{"formula": "Ni12AlGeSi2", "sg": "I4/mmm", "xc": "WC", "remark": "doubtful: it includes the strain energy of another functional's geometry", "ΔH_mix relative to Ni6GeSi (P4/mmm) and Ni6AlSi (P4/mmm) [meV/atom]": 0.037}